Computed values

Within r²SCAN, a Co$_\text{i}$ center in NTa$_{2}$ (P-31m, No. 162) is found to have a Bader charge of Co of -1.21 e, a magnetic moment of Co of 0.0 μB, a relaxation volume of 10.7 Å³, a shortest Co-Ta distance of 2.30 Å and a shortest Co-N distance of 2.57 Å. A surface Co atom (bonded to H and 9 Co; level with the adsorbate-free surface's top heavy atom; one of 2 alike) beside reacted SiH4 (split into SiH3 (on Co) and H (on Co)) on clean Co(0001) (at a coverage of 1.19/nm²) was studied in r2SCAN on r2SCAN+rVV10 geometries (remark: other products may be lower), where its Bader charge of Co (ground state) equals 0.07 e, its Bader charge of Co (with the core hole, counting its charge) equals -0.06 e, its local spin moment of Co (ground state) equals 1.84 μB and its local spin moment of Co (with the core hole) equals 0.48 μB. A Co$_\text{Nb}$ center in NNb$_{2}$ (P-31m, No. 162) was studied in r²SCAN, where its Bader charge of Co equals 0.21 e, its magnetic moment of Co equals 1.85 μB, its relaxation volume equals -3.8 Å³ and its shortest Co-N distance equals 2.08 Å. Within r²SCAN, Co on N's site in Ti2AlN (P63/mmc) is found to have a Bader charge of Co of -1.78 e, a magnetic moment of Co of 0.26 μB, a relaxation volume of 16.1 Å³ and a shortest Co-Ti distance of 2.20 Å. Within r2SCAN on r2SCAN+rVV10 geometries, a Co atom (in C6H5CoO; bonded to 6 C, and to 2 Mo of the surface) of the adsorbed product of the step CoCp(CO)2 → Co(C5H5)(CO)* + CO* on clean Mo(110) (at a coverage of 0.89/nm²) (remark: the product may have lower forms) is found to have a Bader charge of Co (ground state) of 0.17 e, a Bader charge of Co (with the core hole, counting its charge) of 0.12 e and an adsorbate's gain of Bader electrons with the core hole (which overstates the charge transfer) of 0.98. single Co atom on freestanding 1H-WS$_{2}$ monolayer with an S divacancy formed by removing the top and bottom S atoms of one column (as adsorbed) was studied in r2SCAN+rVV10, where its Bader charge of Co equals 0.18 e, its Hirshfeld moment of Co equals 1.57 μB, its net spin moment equals 1 μB and its shortest Co-W distance equals 2.47 Å. Within r2SCAN+rVV10, single Co atom on suspended monolayer h-BN with a six-atom nanopore (one ring missing), 6 rim atoms each saturated by one H (as adsorbed) is found to have a Bader charge of Co of 0.16 e, a Hirshfeld moment of Co of 2.72 μB, a net spin moment of 3 μB and a shortest Co-B distance of 2.05 Å. Within r2SCAN+rVV10, one Co atom on free-standing monolayer 1H-MoSe2 with one Mo vacancy (where it lands) is found to have a Bader charge of Co of 0.56 e, a Hirshfeld moment of Co of 1.24 μB, a net spin moment of 3 μB and a shortest Co-Se distance of 2.36 Å. isolated Co atom on defective free-standing ML 1H-MoTe$_{2}$ (one V_Te, upper Te sublayer) (adsorption site on approach from below) was studied in r2SCAN+rVV10, where its Bader charge of Co equals 0.39 e, its Hirshfeld moment of Co equals 1.89 μB, its net spin moment equals 3 μB and its shortest Co-Te distance equals 2.56 Å. Within r²SCAN, Co migration by the interstitial mechanism in TaSi2 (P6222) is found to have a Bader charge of Co (in the lowest state) of -1.99 e, a magnetic moment of Co (in the lowest state) of 0.0 μB, a relaxation volume (in the lowest state) of 12.7 Å³, a shortest Co-Si distance (in the lowest state) of 2.09 Å and a shortest Co-Ta distance (in the lowest state) of 2.67 Å. Vacancy-mediated Co diffusion in RuTi (Pm-3m, No. 221) (Ru-site substitutional–vacancy pair, vacancy also on the Ru site) was studied in r²SCAN, where its Bader charge of Co (in the lowest state) equals -1.18 e, its magnetic moment of Co (in the lowest state) equals 1.20 μB, its relaxation volume (in the lowest state) equals -5.8 Å³, its shortest Co-Ti distance (in the lowest state) equals 2.62 Å and its shortest Co-Ru distance (in the lowest state) equals 3.02 Å. Within r²SCAN, amorphous InGaZnO$_{4}$ with one added Co atom (q = +2 e, averaged over the simulation cells) (remark: a learned potential made the glass) is found to have a Bader charge of Co (at the start of migration) of 1.35 e, a net spin moment (at the start of migration) of 3 μB, a distance from Co to its nearest atom (at the start of migration) of 1.93 Å and a strain energy of the glass (at the start of migration) of 3.20 eV.